Simulation summary

Calculations on the aqueous cleavage of the Si-C bond of Si(OH)2-CH2 in the ring Si(OH)2CH2(SiH2CH2) (a cluster model of SiC or SiCO) by water (3 further explicit waters, in pure water, direct path with no adduct) with ωB97M-V/SMD//B3LYP-D4 (remark: this method missed its lab check; the change with temperature is unreliable) yield an overall free-energy barrier ΔG‡ (80 °C, largest climb from the reactants or any earlier minimum) of 133.6 kJ mol⁻¹, a log₁₀(k_TST/s⁻¹) per bond (pure H₂O, 80 °C) of -6.9, an overall free-energy barrier ΔG‡ (160 °C, largest climb from the reactants or any earlier minimum) of 148.9 kJ mol⁻¹ and a log₁₀(k_TST/s⁻¹) per bond (pure H₂O, 160 °C) of -5.0.
Calculations on solid Al3Dy(Me)12 (molecular crystal, space group P21/c, 8 formula units per primitive cell) with PBE0-D4//rev-vdW-DF2 (remark: the same calculation in rev-vdW-DF2 missed its lab check on differences between like compounds) yield a vibrationless sublimation energy Δ_subE at 0 K of 106.4 kJ mol⁻¹, a heat of sublimation at 298 K (approximated as static energy − 2RT) of 101.4 kJ mol⁻¹ and a D4 term of the sublimation energy excluding zero-point and thermal effects of 116.5 kJ mol⁻¹.
Calculations on an O atom (bonded to 2 Zr at 2.02 to 2.15 Å and 1 Hf at 2.29 Å; 2.1 Å from the defect's centre; 4.0 Å into the orthorhombic Hf0.5Zr0.5O2 from the electrode's outer plane that the polarization points towards) at an O vacancy (2.0 Å into the orthorhombic Hf0.5Zr0.5O2 from the electrode's outer plane that the polarization points towards) in a stack of orthorhombic-phase Hf₀.₅Zr₀.₅O₂ layer contacted on both sides by tungsten (001) with PBEsol ΔSCF on r2SCAN geometries (remark: atoms' shifts narrowly missed their lab check; one small model of the interface; the oxide's binding energies are probably too high) yield an O 1s core-electron binding energy (CEBE) from the Fermi level, with one-line calibration to experiment of 530.79 eV.
With HSE06 on r2SCAN+rVV10 geometries, we obtain for wurtzite AlN co-doped with Ga (8.33% of cation sites) and La (8.33% of cation sites) (stress-free, one quasi-random Al40Ga4La4N48 cell, uniform polarization reversal through the layered hexagonal structure) (remark: not checked against measurements) a ferroelectric switching barrier of 296.4 meV per formula unit.